Crystal, Symmetry, Method, Average imaginary part of the interband relative permittivity (800–2500 nm)
tetragonal intermetallic Hf2Pd3Hg, P4mm, DFT (r2SCAN), 16
tetragonal intermetallic MgPtZn2, I4/mmm, DFT (r2SCAN), 11
Y3RuGa3Si2, P-62m, DFT (r2SCAN), 19
tetragonal thorium platinum beryllium silicide Th2Pt4BeSi3, P-4m2, DFT (r2SCAN), 28
Ba3Pd4Sb4, C2/m, r2SCAN+rVV10, 19
tetragonal intermetallic VRu4Ga3, I4/mmm, DFT (r2SCAN), 20
tetragonal Sc10Ge4N3, I4/mmm, DFT (r2SCAN), 22
tetragonal intermetallic ScTi3Rh4, P4/mmm, DFT (r2SCAN), 29
monoclinic Y6Bi2SbSe3, C2/m, r2SCAN+rVV10, 8.2
rhombohedral tantalum vanadium carbide Ta2VC2, R-3m, DFT (r2SCAN), 32
monoclinic copper cobalt sulfide CuCoS4, P2/m, DFT (r2SCAN), 14
orthorhombic lanthanum nickel germanide La3Ni2Ge3, Cmcm, DFT (r2SCAN), 28
HfTa5Ru6, Cmmm, DFT (r2SCAN), 39
tetragonal intermetallic Ti2Ni3Al, P4/mmm, DFT (r2SCAN), 30
tetragonal ytterbium indium germanide Yb2InGe2, P4/mbm, DFT (r2SCAN), 33
tetragonal intermetallic TaWMo6, P4/mmm, DFT (r2SCAN), 34
rhombohedral yttrium palladium silicide Y2Pd6Si, R-3m, DFT (r2SCAN), 26
FeCoIr2Be2Si2, P-4m2, DFT (r2SCAN), 17
monoclinic strontium nickel germanide Sr2NiGe2, C2/m, DFT (r2SCAN), 15
Sn2AsP, Amm2, DFT (r2SCAN), 1.7
orthorhombic intermetallic CaThGa3, Cmcm, DFT (r2SCAN), 27
Sc3MgAl12, P4/mmm, DFT (r2SCAN), 33
orthorhombic intermetallic Ba2PtSn3, Fmmm, DFT (r2SCAN), 20
orthorhombic intermetallic HfRh6Ga5, Cmmm, DFT (r2SCAN), 24